DFT results

Task: estimate the SevenNet-0 (machine-learned potential) result for ordered Sn$_{0.5}$Si$_{0.5}$O$_2$ (I4$_1$md).
Answer: formation enthalpy -2.02 eV/atom

Q: What does r2SCAN give for SnGeSi$_2$O$_8$ (C2) (remark: doubtful: it includes the strain energy of another functional's geometry)?
A: The formation enthalpy is -2.29 eV/atom.

Q: What does LDA give for ordered PdAs$_{0.5}$P$_{1.5}$ (P1)?
A: The formation enthalpy is -0.44 eV/atom.

Q: What does MACE-MPA-0 (machine-learned potential) give for GdAl2GaO6 (Cm)?
A: The formation enthalpy is -2.88 eV/atom.